Calculated properties

clean m-HfO2(-111), I atom (in I3Ti; bonded to Ti) of reacted TiI4 (split into I3Ti (on Hf and O) and I (on Hf)), adsorbate coverage of 0.76 per nm²
functional: r2SCAN ΔSCF on r2SCAN+rVV10 geometries
remark: its lab check passed, but had no case like this; other products may be lower
E_B(I 3d5/2) (adsorbate-free surface E_vac = 0, calibrated to one experimental line): 624.13 eV